Task: estimate the HSE06 ΔSCF on r²SCAN geometries result for an O atom (neighbours In at 2.05 Å (which has 4 O), In at 2.15 Å (5 O), In at 2.25 Å (5 O), In at 2.38 Å (6 O); 2.63 Å from the defect) at an O vacancy (charge +2; the missing O was bonded to 2 In and 2 Zn; nearest metals Zn at 2.3 Å, In at 2.4 Å, In at 2.4 Å, Zn at 2.7 Å and In at 3.8 Å) in amorphous In-Zn oxide (In:Zn = 5:1) (remark: not checked against measurements; a learned potential made the glass; without the cell's charged background, about 0.2 eV higher per unit of positive charge).
Answer: XPS chemical shift ΔEb of the O 1s level relative to its mean in the defect-free film 0.74 eV

Q: What does HSE06-D3//r²SCAN+rVV10 give for BCl3 adsorbed on GaN(0001), with three Cl for every four top Ga atoms (coverage 0.95 per nm², intact) (remark: not checked against measurements; distant slab atoms move, so it may depend on the cell's size; the slab has an unscreened polarization field)?
A: The adsorption energy, defined as E(adsorbate/surface) − E(surface) − E(free adsorbate) is -0.38 eV.

Q: What does rev-vdW-DF2 on r²SCAN+rVV10 geometries give for the reaction Ge-Se + NH3 → Ge-NH2 + H-Se of one molecule with one Ge-Se bond in glassy GeSe₂ (single typical site: bond length 2.35 Å, Ge under attack with 4 Se neighbors, departing Se with 2 Ge neighbors and a bond angle of 107°) (remark: barely checked against measurements; a learned potential made the glass; probably about 0.2 eV too low, to judge by coupled cluster on molecules; the highest of 2 saddles)?
A: The transition-state energy relative to the gas-phase molecule and pristine glass is 1.04 eV and the transition-state energy above the molecule's lowest state beside the bond is 1.12 eV.

Q: What does r²SCAN+rVV10 give for a gain peak (mostly the symmetric B-H stretch of BH2 bonded to Ge) in the infrared difference spectrum (after less before, reacting groups only, field normal to the surface, 20 cm-1 line width) of the step BH3(g) → BH2* + H* (at two bonded surface atoms (bare Ge and bare Ge)) on otherwise H-terminated Ge(110) (cell area 1.4 nm²) (remark: the product may have lower forms)?
A: The wave number (harmonic) is 2572 cm⁻¹.

Task: estimate the HSE06 on r²SCAN+rVV10 geometries result for wurtzite Al0.75Sc0.25N with Si on 4.17% of the cation sites and C on 4.17% of the anion sites (stress-free, one quasi-random Al34Sc12Si2C2N46 cell) (remark: this method missed its lab check).
Answer: calculated VBM–CBM gap (counting any defect levels) 4.2 eV

Task: estimate the r2SCAN result for an O atom (bonded to 3 Zn at 1.92 to 1.98 Å) in amorphous Ga-Zn oxide (Ga:Zn = 1:5) (defect-free, quenched sample 7) (remark: such values missed their lab check; a learned potential made the glass).
Answer: C_Q (e²qQ/h) of ¹⁷O 3.65 MHz and asymmetry parameter of the nuclear quadrupole interaction 0.11

Q: What does r²SCAN+rVV10 on rev-vdW-DF2 geometries give for an ordered monolayer of the thiol C6H6S (R-SH → RS* + H*, R = phenyl, H* on a surface anion) on pristine (110) surface of rutile TiO₂ (3.49 × 10¹⁴ molecules/cm², 2 per cell) (remark: not checked against measurements; sensitive to the slab's thickness; protons moved, so the layer isn't quite the equation's product)?
A: The monolayer formation energy per molecule from the uncoated substrate and the vapor (negative values favorable) is -1.16 eV.

Q: What does HSE06 give for interstitial Si in Ga₇AlAs₈ (F4̄3m, cubic) (alloy with an ordered atomic arrangement) (remark: a charge may not be stable; a lower state may be missing; the guest may have taken a host atom's site; spin-orbit coupling matters here, and is left out; this method missed its lab check)?
A: The (4+/2+) transition level above the valence band is 0.03 eV and the (4+/2+) transition level below the conduction band is 1.46 eV.